First-principles data

the gas-phase dissociative ionization e⁻ + V(tBu)Cl3 → VCl3 + tBu⁺ + 2 e⁻ | B2GP-PLYP-D3(BJ)//ωB97X-D3(BJ) (remark: not checked against measurements; spin-contaminated) | thermochemical onset at 0 K 8.19 eV
vacuum-separated ZrO$_2$ (-111) slab containing 6 cation layers and constructed from the monoclinic structure (space group P21/c), bare, doped with 1 N for O and 1 F for O per 44 Å² cell, dopants in the second cation layer | r2SCAN+rVV10 (remark: not checked against measurements) | mean number of cations bound to F 3 | average bond length around fluorine 2.200 Å | mean Bader charge q$_B$ of fluorine -0.80 e | mean number of cations bound to N 4 | average bond length around nitrogen 2.150 Å | mean Bader charge q$_B$ of nitrogen -1.68 e